DFT results

formula	system	theory	remark	result
Ge dangling bond back-bonded to three O atoms near the GeO2/Ge(001) interface	3.7 Å into the amorphous GeO2 from interface 2, total charge 0, reaction: Ge• + H2O → Ge-OH + H	r²SCAN	one path at one site in one model; the released atom ends up bonded, not free; the reactants have a lower arrangement; not checked against measurements	E_a,fwd 1.64 eV; E_FS − E_IS 0.07 eV
Ge-centred dangling bond with Si₂Ge back-bonds near the SiO2/Si0.5Ge0.5(001) interface with Si0.5Ge0.5 at its own relaxed lattice constant	0.9 Å into the Si0.5Ge0.5 from interface 1, total charge 0, reaction: Ge• + H2S → Ge-SH + H	HISS	one path at one site in one model; the released atom ends up bonded, not free; not checked against measurements	E_a,fwd 0.84 eV; barrier height for the reverse reaction 0.45 eV; E_FS − E_IS 0.39 eV
oxygen vacancy near the HfO2/Si(001) interface	6.5 Å into the amorphous HfO2 from interface 1, the upper (001) face of Si against HfO2, total charge 0, reaction: the O vacancy + H2 → 2 H on its cations	RPBE	one path at one site in one model; the start was held apart, and is no minimum; the H2 is bound to the site; a doubtful saddle; no saddle lies above both ends; not checked against measurements	E_a,fwd 0.00 eV
O vacancy near the SiO2/GaN interface, polar faces of GaN	3.0 Å into the amorphous SiO2 from interface 1, the Ga face, (0001), of GaN against SiO2, total charge 0, reaction: among the atoms of Si-Si + HF, a step that breaks Ga-F, Si-Si and O-H and forms Ga-H, Si-F and Si-F	HISS	one path at one site in one model; a more direct path may be much lower; more than one step, with one saddle converged; not checked against measurements	E_a,fwd 1.55 eV; barrier height for the reverse reaction 2.79 eV
a regular Si-N bond near the interface of nitrided SiO2 on the polar faces of 4H-SiC	1.6 Å into the amorphous SiO2 from interface 1, the Si face, (0001), of 4H-SiC against nitrided SiO2, total charge 0, reaction: Si-N + H2O → Si-OH + H-N	r²SCAN	one path at one site in one model; may include a change elsewhere in the stack; not checked against measurements	E_a,fwd 1.33 eV; barrier height for the reverse reaction 0.97 eV; E_FS − E_IS 0.37 eV
near-interface V_O, SiO2 on Si-strained Si0.75Ge0.25(110)	0.1 Å into the Si0.75Ge0.25 from interface 1, total charge +1, reaction: Si-H-Si → Si-Si + H on a nearby anion	HSE	one path at one site in one model; not checked against measurements	E_a,fwd 1.87 eV